Relaxed structures from a DFT study of these cases:
- Nb in place of one Si atom 0.4 Å below the Sc-terminated ScSi(010) surface; axes c < a < b
- Nb in place of one Si atom 2.1 Å below the Sc-terminated ScSi(010) surface; axes c < a < b
- Nb in place of one Si atom 5.4 Å below the Sc-terminated ScSi(010) surface; axes c < a < b

They can include metastable forms, forms that only their symmetry keeps from distorting, and reference structures, such as a clean host or a free molecule. Many lattices were held, and may come from another functional. Learned potentials proposed many of the starting structures, and made any amorphous part.

A slab (1 Nb, 24 Sc and 23 Si atoms), relaxed in rev-vdW-DF2 with the first 16 atoms held:
48
Lattice="7.9506 0 0 -3.9753 7.3165 0 0 0 26.1" pbc="T T F"
Sc 1.988 2.744 5.5
Sc 5.963 2.744 5.5
Sc -1.988 6.402 5.5
Sc 1.988 6.402 5.5
Si 0 0.915 6.062
Si 3.975 0.915 6.062
Si 0 4.573 6.062
Si 3.975 4.573 6.062
Si 0 2.744 7.682
Si 3.975 2.744 7.682
Si 0 6.402 7.682
Si 3.975 6.402 7.682
Sc 1.988 0.915 8.244
Sc 5.963 0.915 8.244
Sc -1.988 4.573 8.244
Sc 1.988 4.573 8.244
Sc -0.002 2.744 10.434
Sc 3.973 2.743 10.434
Sc -0.002 6.402 10.432
Sc 3.973 6.402 10.431
Si 1.981 0.915 10.996
Si 5.965 0.915 10.997
Si -1.995 4.572 10.996
Si 1.99 4.572 10.997
Si 1.985 2.744 12.612
Si 5.96 2.744 12.612
Si -2.001 6.401 12.602
Si 1.995 6.401 12.602
Sc -0.003 0.919 13.211
Sc 3.972 0.909 13.166
Sc -0.003 4.578 13.166
Sc 3.972 4.567 13.212
Sc 1.983 2.744 15.37
Sc 5.959 2.744 15.37
Sc -1.983 6.402 15.354
Sc 1.974 6.402 15.354
Si 3.971 0.93 15.891
Si -0.005 4.557 15.892
Si -0.005 0.8 16.057
Si 3.97 4.688 16.057
Si -0.004 6.402 17.531
Si -0.005 2.702 17.567
Si 3.971 2.785 17.565
Sc 2.03 0.918 18.025
Sc 5.911 0.918 18.025
Sc -1.945 4.57 18.025
Sc 1.936 4.569 18.025
Nb 3.971 6.402 18.097

A slab (1 Nb, 24 Sc and 23 Si atoms), relaxed in rev-vdW-DF2 with the first 16 atoms held:
48
Lattice="7.9506 0 0 -3.9753 7.3165 0 0 0 26.1" pbc="T T F"
Sc 1.988 2.744 5.5
Sc 5.963 2.744 5.5
Sc -1.988 6.402 5.5
Sc 1.988 6.402 5.5
Si 0 0.915 6.062
Si 3.975 0.915 6.062
Si 0 4.573 6.062
Si 3.975 4.573 6.062
Si 0 2.744 7.682
Si 3.975 2.744 7.682
Si 0 6.402 7.682
Si 3.975 6.402 7.682
Sc 1.988 0.915 8.244
Sc 5.963 0.915 8.244
Sc -1.988 4.573 8.244
Sc 1.988 4.573 8.244
Sc -0.001 2.743 10.42
Sc 3.974 2.743 10.436
Sc -0.002 6.402 10.441
Sc 3.974 6.392 10.44
Si 1.98 0.9 10.99
Si 5.968 0.9 10.99
Si -1.99 4.582 11
Si 1.986 4.582 11
Si 1.977 2.743 12.558
Si 5.97 2.743 12.559
Si -1.995 6.399 12.635
Si 1.992 6.399 12.635
Sc -0.002 0.911 13.188
Sc 3.973 0.937 13.193
Sc -0.002 4.579 13.187
Sc 3.973 4.54 13.285
Sc 1.835 2.753 15.271
Sc 6.109 2.753 15.271
Sc -2.017 6.42 15.417
Sc 2.011 6.42 15.417
Si 3.972 1.118 15.945
Si -0.004 0.888 15.976
Si -0.003 4.674 15.977
Nb 3.971 3.811 16.608
Si -0.004 2.801 17.545
Si 3.971 6.409 17.59
Si -0.004 6.518 17.585
Sc 2.066 1.096 18.065
Sc 5.876 1.097 18.066
Sc -1.938 4.619 18.201
Sc 1.93 4.619 18.201
Si 3.97 2.823 18.993

A slab (1 Nb, 24 Sc and 23 Si atoms), relaxed in rev-vdW-DF2 with the first 16 atoms held:
48
Lattice="7.9506 0 0 -3.9753 7.3165 0 0 0 26.1" pbc="T T F"
Sc 1.988 2.744 5.5
Sc 5.963 2.744 5.5
Sc -1.988 6.402 5.5
Sc 1.988 6.402 5.5
Si 0 0.915 6.062
Si 3.975 0.915 6.062
Si 0 4.573 6.062
Si 3.975 4.573 6.062
Si 0 2.744 7.682
Si 3.975 2.744 7.682
Si 0 6.402 7.682
Si 3.975 6.402 7.682
Sc 1.988 0.915 8.244
Sc 5.963 0.915 8.244
Sc -1.988 4.573 8.244
Sc 1.988 4.573 8.244
Sc -0.002 6.402 10.411
Sc 3.973 6.402 10.411
Sc 0.029 2.743 10.472
Sc 3.943 2.744 10.472
Si 1.986 0.897 11.005
Si 5.96 0.925 11.009
Si -1.99 4.563 11.007
Si 1.986 4.59 11.006
Si 5.961 2.744 12.619
Si -1.991 6.425 12.579
Si 1.984 6.378 12.58
Nb 1.982 2.744 12.792
Sc -0.038 0.868 13.211
Sc 4.007 0.87 13.21
Sc -0.038 4.619 13.211
Sc 4.007 4.617 13.211
Sc 5.96 2.745 15.416
Sc -1.991 6.433 15.385
Sc 1.985 6.373 15.385
Sc 1.985 2.745 15.564
Si -0.018 0.902 16
Si 3.987 0.903 16
Si -0.018 4.588 16.001
Si 3.987 4.588 16.001
Si -0.026 2.745 17.678
Si 3.995 2.745 17.678
Si -0.003 6.404 17.658
Si 3.972 6.404 17.658
Sc 1.985 0.918 18.061
Sc 5.96 0.899 18.072
Sc -1.991 4.592 18.072
Sc 1.985 4.572 18.061
